Simulation summary

Bi2MgO6 (P42/mnm) by the RPA on the bulk modulus (on r2SCAN's orbitals) → B_RPA 138 GPa
Pd4Al3Ge (No. 146) by the RPA on the bulk modulus (on r2SCAN's orbitals) → B_RPA 166 GPa
scheelite-type CaMoO4 (No. 88) by the RPA on the bulk modulus (on r2SCAN's orbitals) → B_RPA 79 GPa [observed: bulk modulus 80 GPa]
MoRu2 (No. 12) by the RPA on the bulk modulus (on r2SCAN's orbitals) → B_RPA 302 GPa
La2CCl (No. 166) by the RPA on the bulk modulus (on r2SCAN's orbitals) → B_RPA 71.1 GPa
ZnAlSbTe (No. 160) by the RPA on the bulk modulus (on r2SCAN's orbitals) → B_RPA 55.4 GPa
ScZr2N3 (Immm) by the RPA on the bulk modulus (on r2SCAN's orbitals) → B_RPA 249 GPa
HfZrSb (No. 139) by the RPA on the bulk modulus (on r2SCAN's orbitals) → B_RPA 123 GPa
Ti4C3N (No. 166) by the RPA on the bulk modulus (on r2SCAN's orbitals) → B_RPA 267 GPa
hexagonal ScRuSi by the RPA on the bulk modulus (on r2SCAN's orbitals) → B_RPA 167 GPa
TiPd6Cu (No. 123) by the RPA on the bulk modulus (on r2SCAN's orbitals) → B_RPA 192 GPa
SrInBi2 (No. 123) by the RPA on the bulk modulus (on r2SCAN's orbitals) → B_RPA 42.9 GPa
half-Heusler TaCoSn by the RPA on the bulk modulus (on r2SCAN's orbitals) → B_RPA 174 GPa
ZrNiSi2 (No. 63) by the RPA on the bulk modulus (on r2SCAN's orbitals) → B_RPA 168 GPa
Ta2TeSe2 (P21/m) by the RPA on the bulk modulus (on r2SCAN's orbitals) → B_RPA 87.2 GPa
LaSnBi (No. 63) by the RPA on the bulk modulus (on r2SCAN's orbitals) → B_RPA 59.6 GPa